First-principles data

* orthorhombic Mo4TaTi [Cmmm, orthorhombic]: PBEsol+SOC DOS near EF (about ±0.2 eV) 0.586 states/eV per atom
* rhombohedral Zn2HgBa [R3m, rhombohedral]: r2SCAN+SOC DOS near EF (about ±0.2 eV) 0.672 states/eV per atom, ⟨vF⟩ 4.323 10⁵ m/s